{"compound": "SiF3CH3_ads on molybdenum (110)", "method": "detailed balance with unit sticking on optB88-vdW//rev-vdW-DF2", "remark": "the same calculation in rev-vdW-DF2 missed its lab check on binding energies", "log10 of the rate constant for desorption in s⁻¹ at 200 °C": 11.6, "log10 of the rate constant for desorption in s⁻¹ at 300 °C": 12.1, "log10 of the rate constant for desorption in s⁻¹ at 400 °C": 12.5}